Crystal & Symmetry & System & Method & Quadrupole coupling eQVzz/h of ⁶⁹Ga [MHz] & Net spin on the atom (in its Voronoi cell) [electrons] \\
\hline
GaN & - & Fe$_{Ga}$-As$_{N}$ pair, charge -1, spin 2, about C1 symmetry, nucleus: Ga with 4 N at 1.94 to 1.95 Å, 4.64 Å from the atom with the most spin & PBEsol on HSE06 geometries & 1.24 & 0.012 \\
beta-Ga2O3 & C2/m & Li on Ga's site next to Si on Ga's site, charge +1, spin 1, on the Ga site with 4 O at a mean 1.84 Å and the Ga site with 4 O at a mean 1.84 Å, about C1 symmetry, nucleus: Ga with 6 O at 1.93 to 2.07 Å, 2.03 Å from the atom with the most spin & DD-PBE0 on HSE06 geometries & 13.8 & -0.007 \\